Compound & Symmetry & Functional & Remark & Result \\
\hline
CdZn3Se2STe & Cm & GGA-PBEsol & doubtful & static dielectric constant 11 \\
Rh$_2$RuSc$_3$ & P$\bar{3}$m1, trigonal & GGA-PBEsol & - & density 7.622 g/cm³; mean distance to the nearest neighbour 2.742 Å; lattice constant a 4.494 Å; lattice constant c 5.503 Å; mean distance from Rh to its 8 nearest neighbours 2.754 Å; mean distance from Ru to its 8 nearest neighbours 2.748 Å \\
Sr4PbTeSe4 & I4/m & r²SCAN & - & volume 32 Å³/atom \\
CdMgO$_4$Zn$_2$ & R3m, rhombohedral & r²SCAN & - & mean electron effective mass 0.22 m_e \\